crystal; symmetry; case; theory; remark; result
ordered FeW0.5Mo0.5O4; P2; -; PBE; -; "lattice parameter a 4.695 Å; lattice parameter b 5.716 Å; unit cell dimension c 4.979 Å; mass density 6.456 g/cm^3; mean distance to the closest neighbouring atom 1.899 Å; cell angle beta (conventional cell) 90.24 degrees"
hexagonal LiO; P63/mmc; +1.6% uniaxial strain along [11-20]; PET-OMat-S (machine-learned potential); -; "elastic strain energy 0.866 meV per atom; axial stress under uniaxial loading (tensile positive) 2.161 GPa"
Cs2Ni2Cl3I3; Cm; spins ferromagnetic; r2SCAN; -; maximum local spin moment 1.504 μB
chalcopyrite cadmium silicon arsenide; I-42d; +4.5% biaxial strain parallel to (001); PBE+D3(BJ); without LO-TO splitting; top zone-centre optical mode 378 cm^-1